Relaxed structures from a DFT study of an O vacancy near the interface of SiO2 on the polar faces of 4H-SiC (model 3)

They can include metastable forms and reference structures, such as a clean host or a free molecule. Learned potentials proposed many of the starting structures, and made any amorphous part.

A periodic cell (C182H16O123Si238, charge +1, net moment 1 μB), relaxed in HSE06:
559
Lattice="10.6704 11.089 0 -11.524 11.089 0 -0.2774 0.1456 26.3739" pbc="T T T"
C 4.1 4.476 0.621
C 3.269 7.465 0.583
C 3.698 15.568 0.604
C 2.853 18.555 0.576
C 0.008 0.03 0.717
C 1.933 2.155 0.721
C -0.981 2.997 0.728
C 1.143 5.206 0.749
C -5.591 9.641 0.678
C 5.491 9.627 0.683
C -3.493 11.875 0.672
C 7.58 11.857 0.684
C -6.506 12.602 0.7
C 4.592 12.604 0.716
C -1.399 14.09 0.739
C -4.405 14.848 0.674
C 6.708 14.834 0.678
C 0.724 16.294 0.748
C -1.806 5.955 0.797
C -4.783 6.7 0.762
C 6.295 6.692 0.768
C 0.328 8.16 0.796
C -2.586 8.976 0.817
C -8.7 10.393 0.811
C 2.408 10.399 0.839
C -0.389 11.133 0.751
C 1.527 13.262 0.758
C -2.241 17.034 0.813
C -0.099 19.233 0.762
C 8.456 8.921 0.936
Si -7.831 13.816 1.237
Si 0.714 3.479 1.332
Si -2.254 4.231 1.329
Si 2.849 5.725 1.277
Si -6.085 7.932 1.299
Si 4.998 7.923 1.31
Si -6.923 10.87 1.277
Si 4.175 10.878 1.299
Si -1.753 12.342 1.286
Si 9.326 12.338 1.273
Si -4.798 13.102 1.313
Si 6.296 13.106 1.327
Si 3.281 13.831 1.25
Si 0.296 14.574 1.349
Si -2.685 15.311 1.336
Si -5.697 16.057 1.316
Si 5.423 16.059 1.304
Si 2.44 16.814 1.262
Si -1.331 20.5 1.327
Si -0.113 6.444 1.375
Si -3.07 7.197 1.351
Si 2.022 8.646 1.375
Si -0.87 9.436 1.414
Si -3.924 10.177 1.369
Si 7.16 10.155 1.362
Si -0.538 17.526 1.373
Si -3.518 18.265 1.369
Si 1.596 19.727 1.354
Si -9.92 11.609 1.6
Si 1.194 11.623 1.63
C 0.738 3.484 3.222
C -2.249 4.226 3.218
C 2.874 5.719 3.181
C -3.085 7.208 3.232
C -6.094 7.932 3.192
C 4.998 7.928 3.2
C 7.148 10.15 3.241
C -3.937 10.155 3.238
C -6.941 10.875 3.189
C 4.16 10.877 3.205
C -1.8 12.353 3.204
C 9.291 12.351 3.191
C -4.806 13.1 3.197
C 6.292 13.101 3.206
C -7.818 13.833 3.16
C 3.289 13.842 3.171
C 0.313 14.577 3.235
C -2.682 15.308 3.222
C -5.679 16.052 3.198
C 5.429 16.059 3.191
C 2.454 16.808 3.172
C -0.533 17.534 3.249
C 1.603 19.74 3.241
C -1.37 20.493 3.238
C -0.104 6.449 3.255
C 2.034 8.654 3.26
C -0.924 9.416 3.288
C -3.527 18.27 3.253
C -9.926 11.615 3.39
C 1.182 11.622 3.418
Si 2.447 3.988 3.826
Si -3.526 5.467 3.837
Si 4.572 6.203 3.836
Si -4.38 8.424 3.846
Si -5.234 11.375 3.843
Si -3.093 13.582 3.841
Si 8.005 13.588 3.837
Si -6.103 14.328 3.818
Si 5.003 14.338 3.823
Si 2.025 15.082 3.831
Si 4.152 17.296 3.826
Si 0.3 1.779 3.897
Si -0.538 4.725 3.859
Si 1.602 6.934 3.875
Si -1.377 7.687 3.882
Si 6.713 8.416 3.853
Si -7.365 9.157 3.852
Si 3.734 9.158 3.866
Si 0.763 9.876 3.949
Si -2.223 10.642 3.875
Si 8.868 10.635 3.857
Si 5.864 11.377 3.852
Si -8.196 12.12 3.876
Si 2.911 12.129 3.892
Si -0.122 12.872 3.912
Si -0.968 15.812 3.863
Si -3.962 16.54 3.851
Si 1.177 18.021 3.863
Si -1.813 18.77 3.87
Si 0.322 20.956 3.917
C 2.455 3.993 5.727
C -3.524 5.469 5.73
C 4.58 6.208 5.73
C -4.381 8.421 5.737
C 6.713 8.418 5.743
C -7.366 9.165 5.745
C -5.231 11.375 5.734
C 5.868 11.375 5.742
C -3.094 13.59 5.735
C 8.005 13.593 5.731
C -6.091 14.334 5.715
C 5.01 14.339 5.718
C 2.03 15.083 5.731
C -3.956 16.55 5.74
C 4.155 17.299 5.721
C 0.314 1.779 5.775
C -0.529 4.732 5.75
C 1.607 6.944 5.764
C -1.381 7.688 5.769
C 3.734 9.165 5.758
C 0.757 9.893 5.82
C -2.233 10.64 5.764
C 8.863 10.636 5.751
C -8.205 12.124 5.76
C 2.898 12.127 5.774
C -0.111 12.869 5.787
C -0.959 15.82 5.753
C 1.179 18.031 5.754
C -1.812 18.776 5.761
C 0.322 20.979 5.795
Si -4.807 13.102 6.347
Si 6.292 13.105 6.347
Si 5.435 16.068 6.345
Si 0.752 3.506 6.38
Si -2.237 4.236 6.352
Si 2.881 5.713 6.376
Si -0.099 6.457 6.388
Si -3.094 7.194 6.364
Si -6.089 7.93 6.364
Si 5.008 7.927 6.374
Si 2.037 8.661 6.414
Si -0.958 9.408 6.413
Si -3.946 10.141 6.367
Si 7.151 10.14 6.367
Si -6.933 10.885 6.374
Si 4.167 10.886 6.385
Si -9.922 11.631 6.391
Si 1.18 11.635 6.407
Si -1.815 12.365 6.384
Si 9.281 12.363 6.375
Si -7.791 13.853 6.363
Si 3.31 13.857 6.368
Si 0.326 14.597 6.384
Si -2.666 15.322 6.359
Si -5.667 16.062 6.352
Si 2.456 16.804 6.37
Si -0.528 17.547 6.382
Si -3.523 18.279 6.365
Si 1.606 19.751 6.397
Si -1.388 20.495 6.403
C -2.227 4.245 8.232
C -3.085 7.2 8.246
C 9.287 12.364 8.249
C -4.806 13.104 8.228
C 6.291 13.104 8.227
C -7.794 13.857 8.244
C 3.304 13.858 8.247
C -2.655 15.332 8.238
C -5.666 16.069 8.236
C 5.433 16.071 8.229
C -3.514 18.286 8.248
C 0.759 3.509 8.268
C 2.88 5.719 8.265
C -0.091 6.471 8.277
C -6.09 7.93 8.251
C 5.006 7.928 8.261
C 2.033 8.67 8.301
C -0.954 9.416 8.302
C -3.943 10.137 8.252
C 7.154 10.134 8.254
C -6.938 10.887 8.255
C 4.16 10.886 8.265
C -9.923 11.637 8.285
C 1.176 11.639 8.298
C -1.81 12.365 8.257
C 0.332 14.599 8.271
C 2.453 16.81 8.258
C -0.52 17.561 8.271
C 1.604 19.76 8.286
C -1.383 20.504 8.293
Si -4.371 14.839 8.834
Si 6.728 14.839 8.827
Si 2.038 2.277 8.91
Si -0.953 2.999 8.866
Si 4.149 4.484 8.887
Si 1.18 5.235 8.912
Si -1.799 5.976 8.876
Si -4.791 6.71 8.86
Si 6.305 6.708 8.868
Si 3.304 7.433 8.926
Si 0.327 8.193 8.947
Si -2.656 8.912 8.917
Si -5.654 9.654 8.876
Si 5.443 9.652 8.885
Si -8.643 10.398 8.905
Si 2.455 10.398 8.918
Si -0.537 11.143 8.93
Si 10.559 11.142 8.921
Si -3.518 11.867 8.857
Si 7.58 11.866 8.854
Si -6.524 12.621 8.863
Si 4.574 12.622 8.867
Si 1.612 13.369 8.917
Si -1.379 14.089 8.873
Si 3.724 15.576 8.881
Si 0.752 16.326 8.906
Si -2.227 17.065 8.877
Si 2.877 18.525 8.913
Si -0.1 19.282 8.937
Si -3.083 20 8.916
C -0.949 2.993 10.744
C -3.935 3.756 10.688
C -4.78 6.716 10.735
C -3.522 11.859 10.727
C 7.575 11.857 10.724
C -6.532 12.624 10.745
C 4.565 12.625 10.747
C -4.363 14.847 10.696
C -5.208 17.804 10.746
C -0.116 0.066 10.83
C 4.144 4.49 10.779
C 1.179 5.244 10.813
C -1.778 5.986 10.759
C 3.297 7.433 10.837
C -2.644 8.906 10.829
C 5.441 9.647 10.77
C -5.655 9.651 10.76
C -8.644 10.407 10.798
C 2.453 10.407 10.812
C -0.543 11.156 10.839
C -9.48 13.377 10.817
C 1.616 13.381 10.823
C -1.376 14.083 10.75
C 3.717 15.58 10.771
C 0.749 16.334 10.804
C -2.207 17.075 10.762
C 2.872 18.524 10.822
C -3.069 19.994 10.829
C 0.334 8.213 10.866
C -0.091 19.302 10.856
Si -2.216 4.249 11.298
Si -5.224 4.987 11.291
Si -4.804 13.112 11.27
Si 6.294 13.112 11.267
Si -2.643 15.339 11.306
Si -5.653 16.077 11.306
Si 0.739 3.517 11.403
Si -3.075 7.16 11.428
Si -6.073 7.921 11.378
Si 5.022 7.916 11.396
Si -3.944 10.141 11.379
Si 7.154 10.14 11.38
Si -6.928 10.893 11.377
Si 4.17 10.895 11.385
Si -9.919 11.649 11.426
Si 1.176 11.653 11.435
Si -1.859 12.385 11.421
Si 9.238 12.384 11.415
Si 0.31 14.611 11.405
Si -3.502 18.249 11.434
Si 2.876 5.704 11.483
Si -0.086 6.481 11.46
Si -9.047 8.7 11.481
Si 2.047 8.7 11.494
Si -0.953 9.442 11.514
Si -7.764 13.869 11.459
Si 3.333 13.872 11.46
Si 2.445 16.795 11.464
Si -0.513 17.572 11.454
Si -1.375 20.53 11.507
C -2.185 4.265 13.119
C -5.24 4.996 13.104
C -4.807 13.095 13.078
C 6.29 13.096 13.074
C -2.612 15.355 13.13
C -5.669 16.086 13.123
C 0.712 3.527 13.283
C -6.065 7.891 13.252
C 5.028 7.885 13.276
C -3.957 10.122 13.255
C 7.142 10.119 13.256
C -6.908 10.892 13.258
C 4.191 10.896 13.268
C -9.917 11.687 13.308
C 1.175 11.693 13.318
C -1.914 12.404 13.345
C 9.184 12.402 13.339
C 0.282 14.625 13.286
C -0.057 6.499 13.38
C -3.07 7.114 13.354
C -9.011 8.732 13.416
C 2.08 8.734 13.431
C -7.727 13.88 13.435
C 3.369 13.883 13.44
C 2.441 16.777 13.424
C -0.486 17.592 13.373
C -3.497 18.205 13.362
C 2.875 5.684 13.454
C -0.95 9.474 13.479
C -1.366 20.562 13.47
Si 0.24 1.804 13.826
Si -2.814 2.666 13.838
Si -4.354 8.364 13.83
Si 6.742 8.364 13.84
Si -5.205 11.433 13.756
Si 5.901 11.437 13.76
Si -0.192 12.904 13.834
Si -3.242 13.753 13.844
Si 4.211 17.239 13.846
Si -0.579 4.771 13.877
Si -3.56 5.273 13.86
Si 4.645 6.142 13.899
Si -7.237 9.171 13.947
Si -8.163 12.125 13.897
Si 2.932 12.127 13.907
Si -5.874 14.395 13.874
Si 5.224 14.4 13.869
Si -1.008 15.871 13.885
Si -3.986 16.361 13.872
Si 2.39 3.918 14.035
Si 1.654 7.006 14.04
Si -1.384 7.693 14.007
Si 3.855 9.177 13.955
Si -2.327 10.683 13.998
Si 8.781 10.676 13.985
Si 1.964 15.018 14.027
Si 1.228 18.098 14.02
Si -1.807 18.787 14.004
Si -10.282 10.004 14.057
Si 0.801 10.008 14.061
C -3.933 3.74 15.081
C -4.361 14.824 15.092
O 0.093 1.865 15.438
O -5.101 11.667 15.37
O 6.035 11.675 15.374
O -0.352 13 15.446
O -0.87 4.845 15.51
O 4.911 5.925 15.523
O -6.23 5.952 15.457
H -1.404 7.659 15.489
O -4.378 8.28 15.456
O 6.707 8.279 15.467
O -8.098 11.962 15.52
O 2.986 11.952 15.531
O -1.303 15.978 15.525
H -1.821 18.76 15.486
O -6.859 9.156 15.578
O 4.229 9.18 15.585
O -2.658 10.742 15.634
O 8.465 10.704 15.622
O 2.048 3.635 15.665
O 1.783 7.199 15.68
O -10.056 10.252 15.704
O 0.998 10.271 15.706
O 1.621 14.752 15.661
O 1.348 18.296 15.66
H -3.929 3.735 16.166
H -4.353 14.81 16.176
Si 7.122 11.133 16.437
Si -4.014 11.153 16.444
Si 1.012 2.646 16.503
Si -5.535 8.769 16.474
Si 5.551 8.792 16.475
Si 0.579 13.775 16.505
Si -9.106 11.276 16.576
Si 1.951 11.287 16.576
Si -0.563 4.887 17.092
Si -6.367 6.066 17.05
Si 4.749 6.096 17.12
Si -0.987 16.034 17.105
Si 1.887 6.752 17.229
Si 1.468 17.884 17.216
O -4.8 9.982 17.265
O 6.307 9.988 17.265
O -9.821 12.538 17.324
O 1.262 12.569 17.319
O 0.001 3.425 17.497
O 0.625 5.853 17.512
O 3.211 5.881 17.496
O -5.866 7.55 17.484
O 5.197 7.606 17.511
O 7.492 12.304 17.47
O -3.697 12.367 17.455
O -0.413 14.575 17.507
O 0.184 17.02 17.532
O 2.77 16.985 17.474
O -8.315 10.586 17.793
O 2.694 10.562 17.803
O 5.099 15.967 17.781
O -1.747 5.502 18.015
O -5.935 16.142 18.023
O -2.159 16.662 18.061
O 1.848 7.852 18.419
O 1.472 18.999 18.391
Si -3.922 12.814 18.967
Si 7.176 12.762 18.96
O 6.608 14.269 19.015
O -4.399 14.362 19.109
Si 5.306 15.211 19.188
Si -1.455 6.275 19.434
O -0.566 7.646 19.428
Si -8.419 10.615 19.404
Si 2.546 10.572 19.408
Si -5.66 15.333 19.39
Si -1.794 17.467 19.442
O -0.918 18.834 19.417
O 4.041 14.289 19.607
Si 0.928 8.221 19.71
O 6.103 11.777 19.695
O -5.022 11.872 19.703
O -2.508 12.649 19.745
Si 0.592 19.387 19.702
O 1.149 9.836 19.83
O -9.835 9.905 19.838
O 8.557 12.687 19.806
O -7.187 9.685 19.912
O 3.813 9.681 19.926
O -6.924 14.444 19.855
O -2.903 6.689 19.989
O -8.329 12.125 20.013
O 2.604 12.066 20.041
O -3.213 17.955 20.069
O -5.103 5.238 20.323
O -0.683 5.181 20.363
O -1.06 16.376 20.401
O -5.177 7.898 20.485
O 5.933 8.004 20.485
O -5.269 16.423 20.587
Si 3.399 13.303 20.728
Si -4.304 6.57 20.766
Si -7.605 13.328 20.833
Si -4.616 17.879 20.803
Si -6.255 8.975 21.023
Si 4.752 9.001 21.028
O 1.017 18.765 21.148
O 1.398 7.636 21.16
Si -5.21 11.732 21.317
Si 5.83 11.731 21.299
Si -2.417 12.754 21.347
Si 8.598 12.801 21.408
O 4.568 12.658 21.65
O -5.434 10.188 21.736
O 2.474 14.172 21.715
O -1.996 14.255 21.731
O -1.695 3.201 21.832
Si -0.751 4.505 21.822
O 5.564 10.198 21.78
O -6.466 12.641 21.758
O -8.607 14.115 21.815
Si -1.115 15.584 21.796
O 3.862 8.089 22.003
O -7.218 8.172 22.032
O -1.374 11.72 21.996
O -3.873 12.374 21.966
O 7.148 12.351 22
O 2.803 5.679 22.091
O 9.653 11.777 22.069
O 2.428 16.815 22.065
O -3.976 6.402 22.345
Si 2.496 7.26 22.283
Si 2.118 18.394 22.277
O 0.684 4.143 22.435
O 0.302 15.318 22.47
O -4.147 18.132 22.505
Si 2.277 4.249 22.643
Si 1.914 15.384 22.611
O -1.46 5.558 22.795
O -1.926 16.565 22.805
O -2.749 20.577 22.942
O -2.301 9.614 23.267
Si -2.854 6.006 23.426
Si 9.45 10.923 23.406
Si -1.569 11.046 23.446
Si -3.166 17.116 23.567
Si -3.702 19.507 23.629
O 2.069 7.578 23.846
O 1.657 18.67 23.841
O -11.304 10.914 24.129
O -0.104 11.045 24.118
O 2.649 4.203 24.233
O 2.323 15.284 24.183
O -2.44 7.272 24.315
Si -3.012 8.746 24.432
O -4.005 16.11 24.412
O -2.786 18.435 24.422
O -3.377 4.936 24.485
O -4.618 8.669 24.517
O 6.575 8.817 24.497
O 8.436 11.465 24.516
O -2.491 11.888 24.458
O -6.326 15.077 24.641
O 4.865 15.101 24.636
O 4.031 9.03 24.662
O -7.106 9.093 24.692
O -5.153 11.148 24.686
O 5.777 11.208 24.723
O 6.93 13.524 24.667
O -4.268 13.565 24.659
O 4.109 6.35 24.766
O 3.709 17.459 24.764
Si -7.877 7.7 25.048
Si 3.881 4.776 25.135
Si 3.199 7.681 25.056
Si 3.531 15.875 25.113
Si -5.698 9.696 25.199
Si 5.368 9.72 25.216
Si 7.103 12.036 25.221
Si -3.914 12.092 25.195
Si -4.828 14.942 25.209
Si 6.369 14.93 25.201
Si -10.729 11.444 25.549
Si 0.405 11.481 25.577
O 1.334 1.931 25.69
O 0.943 13.051 25.73
O -2.533 9.417 25.811
O -9.373 10.529 25.775
O 1.755 10.549 25.802
H -1.228 3.177 26.005
H 0.814 5.353 26.025
H -5.036 6.849 26.042
H 6.047 6.841 26.048
H -6.779 12.728 25.976
H 4.313 12.734 25.993
H -1.64 14.251 26.016
H 0.396 16.427 26.024
H -0.36 19.354 26.039
H -2.052 6.12 26.082
H 0.046 8.318 26.073
H -2.485 17.214 26.102
